Formula  Symmetry  Method  Remark  E_mix (ref. InAlS3 and InAlTe3, both C2/m) [meV atom⁻¹]
In2Al2Te5S  Cm, #8  r2SCAN+D3(BJ)  doubtful: the cell and its end members may not have kept one structure  22.62